Computed values

r2SCAN meta-GGA predicts that MgNiRh4In2 (P4/mmm) has an In 5p electron count per atom (filled states) of 2.3 and a centroid of the occupied In 5p PDOS (E<sub>F</sub> = 0) of -3.53 eV.
r2SCAN meta-GGA predicts that Mg<sub>2</sub>Ag<sub>4</sub>ZnGa<sub>2</sub> (C2/m, #12) has an elastic constant C<sub>46</sub> of 7.8 GPa.
r2SCAN+U predicts that Cs<sub>2</sub>KMoF<sub>6</sub> (Fm-3m, #225) has an elastic constant C<sub>11</sub> of 81.0 GPa, an elastic constant C<sub>12</sub> of 17.1 GPa and an elastic constant C<sub>44</sub> of 12.5 GPa.
r2SCAN+rVV10 gives C19H14Cl2N2O (P-1) an avg. Bader charge (C) of 0.11 e, an avg. Bader charge (H) of 0.16 e, an avg. Bader charge (O) of -1.22 e, an avg. Bader charge (N) of -1.29 e and an avg. Bader charge (Cl) of -0.24 e.
r2SCAN+rVV10 gives CaCu (R-3m, #166) an interband contribution to ε<sub>2</sub> at 3 eV of 3.9 and an interband contribution to ε<sub>2</sub> at 5 eV of 2.8.
r2SCAN meta-GGA predicts that BaYPd<sub>4</sub>In<sub>2</sub> (P-6m2, #187) has a shear modulus μ of 26.3 GPa, a Young's modulus (Y) of 70.0 GPa, a Poisson's ratio (μ) of 0.33, a volumetric mass density of 8.00 g/cc, a B of 67.0 GPa and a universal anisotropy index A^U of 0.45.
r2SCAN+U gives AgMnO<sub>3</sub> (Cmmm, #65) a volume dependence of the magnetic moment, ∂ln m/∂ln V of 1.29 and a B of 166 GPa.
r2SCAN shifted to the HSE06 gap gives lithiotantite (LiTa<sub>3</sub>O<sub>8</sub>) an optical absorption edge at 1 μm⁻¹ (direct transitions only) of 5.40 eV, a calculated onset energy in excess of the band gap E<sub>g</sub> of 0.15 eV, an optical absorption edge at 10 μm⁻¹ (direct transitions only) of 5.52 eV, a direct absorption coefficient at 589 nm of 0.00 per μm and an ideal solar cell efficiency η (thickness L = 0.5 μm, direct absorption) of 0.0 %.
r2SCAN meta-GGA predicts that RbLiHo<sub>2</sub>O<sub>4</sub> (Cmcm, #63) (remark: 4f levels left out) has a formation energy relative to the convex hull of 0.0 meV atom⁻¹ and a volumetric mass density of 7.06 g/cc.
r2SCAN+U shifted to the HSE06 gap predicts that K<sub>2</sub>Co<sub>3</sub>ScF<sub>12</sub> (C2/m, #12) has a n (λ = 589 nm, E at 23° to c) of 1.44, a refractive index for 589 nm light polarised at an angle of 11° to the a-axis of 1.56 and a refractive index n<sub>b</sub> at 589 nm of 1.66.
r2SCAN meta-GGA gives La3Au2Zn2Ge4 (Immm) an interband contribution to ε<sub>2</sub> at 0.5 eV of 31, an interband contribution to ε<sub>2</sub> at 0.75 eV of 22, an interband contribution to ε<sub>2</sub> at 1 eV of 20, an interband contribution to ε<sub>2</sub> at 1.25 eV of 23, an interband contribution to ε<sub>2</sub> at 1.5 eV of 24 and an interband contribution to ε<sub>2</sub> at 2 eV of 20.
r2SCAN+rVV10 gives PbYSbI<sub>2</sub> (P3m1, #156) a m<sub>n</sub>* parallel to the (001) plane of 0.50 m₀.
r2SCAN shifted to the HSE06 gap gives ScCrN<sub>2</sub> (R-3m, #166) an ordinary refractive index at 589 nm of 3.55 and a c-axis refractive index at 589 nm of 3.47.
r2SCAN meta-GGA predicts that chromium germanium carbide (R-3m, #166) has a largest sphere-integrated spin magnetic moment of 2.01 μB.
r2SCAN+rVV10 predicts that Ca4As3 (Pbam) has a band-gap shift per unit pressure of -45.4 meV/GPa, a calculated band gap volume deformation potential of 2.06 eV, a calculated direct-gap volume deformation potential a<sub>V</sub> of 1.35 eV and a B of 45.4 GPa.
r2SCAN meta-GGA predicts that MoMnIr<sub>2</sub> (P4/mmm, #123) has an interband contribution to ε<sub>2</sub> at 3 eV of 32 and an interband contribution to ε<sub>2</sub> at 5 eV of 9.1.